Compound	Case	Theory	Remark	Result
SiO2 on 4H-SiC(0001) and (000-1) (model 4)	C atom (bonded to 1 H at 1.09 Å and 3 C at 1.63 to 1.65 Å; 1.5 Å from the defect's centre; 0.9 Å into the 4H-SiC from the interface at the Si face (0001) of 4H-SiC) at a regular C-C bond with added H (charge +1; 0.2 Å into the 4H-SiC from the interface at the Si face (0001) of 4H-SiC) in a stack	PBEsol ΔSCF on HSE06 geometries	atoms' shifts narrowly missed their lab check; one small model of the interface; the passivant doesn't stay bonded at the defect	C 1s CLS vs. the mean BE inside defect-free 4H-SiC 3.07 eV; C 1s initial-state shift with respect to the average binding energy in the interior of the 4H-SiC without the defect 2.66 eV; C 1s final-state shift with respect to the mean line in the interior of pristine 4H-SiC 0.41 eV
the aqueous cleavage of the Si-O bond of Si(CH3)(OH)2-OSiH3 (a cluster model of a low-k organosilicate) by HO2⁻ (keeping its O-O bond)	3 further explicit waters, etchant at 1 mol/L, associative path	PBE0-D3(BJ)/SMD//B3LYP-D4	this method missed its lab check	G_rel of the reactant complex (RC) at 25 °C, with the infinitely separated reactants set to zero -13.6 kJ/mol; free energy of the Si–O bond-forming transition state TS1 relative to the isolated reactants at 25 °C 34.8 kJ/mol; ΔG(separated reactants → intermediate adduct) at 25 °C 25.1 kJ/mol; Gibbs free energy of TS2 (Si–O bond cleavage) relative to the separated reactants at 25 °C 54.1 kJ/mol; free energy of the product complex with respect to the isolated reactants at 25 °C 1.3 kJ/mol